Calculated properties

- α-cristobalite SiO2(101) slab bearing 4.9 single silanols (≡Si-OH) per square nanometer of surface, band of the antisymmetric C-H stretch of CH3 bonded to Si (6 modes per cell) at the reacting site before the step O-SiMe3* + [AlMe2(OiPr)]2 → O-Al2Me3(OiPr)2* + SiMe4 (earlier: SiMe3(NMe2) binds at O-H and loses NMe2 as HNMe2), in-plane cell area of 1.6 nm²: rev-vdW-DF2 average length of the stretching bonds 1.103 angstrom